Simulation summary

With MACE-MPA-0 (machine-learned potential), we obtain for CaSn2As (space group P4/mmm) a C44 of 7.30 GPa, a polycrystalline Poisson's ratio ν (Hill average) of 0.368, a longitudinal wave speed cL in a polycrystal of 3.305 km/s, a shear sound speed (polycrystalline) of 1.512 km/s and a θD from elastic constants of 172.6 K.

Calculations on HfCu6Ga (space group P4/mmm) with PET-OMat-S (machine-learned potential) (remark: without LO-TO splitting) yield a maximum zone-center phonon frequency (no LO-TO splitting) of 207 cm^-1.

With GLLB-SC, we obtain for ordered SrGe0.5Si0.5N2 (space group I-4) a calculated min. direct gap of 5.779 eV.

Calculations on Ba2MgCa (space group Imm2) with SOGGA yield a cell volume per atom of 40 Å3/atom.

With DFT-LDA, we obtain for CdZn2Se3 (space group P3m1) (at 4.5 GPa) a calculated band-gap energy of 0.8 eV.

Calculations on Nb2W3 (space group R-3m) with DFT (PBEsol) yield an electronic DOS in a window of about ±0.2 eV centered on the Fermi energy of 0.490 states/eV per atom, a Voigt–Reuss–Hill shear modulus of 107.0 GPa, a Young's modulus E in the Hill approximation of 283.2 GPa, a C11 of 402.0 GPa, a C12 of 190.6 GPa and a C13 of 205.8 GPa.

Calculations on RaCaPd2O6 (space group P3m1) with r2SCAN+D3(BJ) yield an enthalpy of formation of -1.5 eV atom⁻¹.

Calculations on Li3Tl (space group Fm-3m) with HISS yield an electronic DOS in a window of about ±0.2 eV centered on the Fermi energy of 0.335 states/eV per atom and an average band velocity magnitude at EF of 9.937 10⁵ m/s.

Calculations on Au4Se4Br3Cl (space group P1) with MS2 yield a calculated min. direct gap of 0.934 eV.

With GFN1-xTB (tight binding), we obtain for RePt8 (space group I4/mmm) a cell volume per atom of 17 Å3/atom.

Calculations on δ-WN (space group P-6m2) ([0001], [1-100] shear strain component = +2.25%) with r2SCAN meta-GGA (remark: without LO-TO splitting) yield a maximum zone-center phonon frequency (no LO-TO splitting) of 505 cm^-1.

With PET-MAD-S 1.6 (machine-learned potential), we obtain for SrSiO3 (space group Pm-3m) an average lattice thermal conductivity at 300 K of 16.88 W/(m K) and a κl,avg (300 K, no isotope scattering) of 17.00 W/(m K).

With rev-vdW-DF2, we obtain for AgAl4 (space group R-3m) a cell volume per atom of 17 Å3/atom.

Calculations on Sr2CaMoO6 (space group C2/m) with DFT (PBEsol) yield a directional harmonic mean hole mass ⟨1/mh*⟩⁻¹ of 2.920 m0, a Voigt–Reuss–Hill shear modulus of 50.17 GPa, a Young's modulus E in the Hill approximation of 132.5 GPa, a polycrystalline Poisson's ratio ν (Hill average) of 0.320 and a longitudinal wave speed cL in a polycrystal of 6.177 km/s.

With PET-MAD-S 1.6 (machine-learned potential), we obtain for MgLa2 (space group Cmcm) (remark: doubtful: it relaxed to a cell whose proportions differ from the given one's by over 8%; without LO-TO splitting) a maximum zone-center phonon frequency (no LO-TO splitting) of 227 cm^-1.

With r2SCAN meta-GGA, we obtain for hexagonal WSi2 (space group P6222) (-1% biaxial strain in the (10-10) plane) a lowest Γ-point phonon frequency excluding acoustic modes (imaginary reported as negative) of 163.6 cm^-1.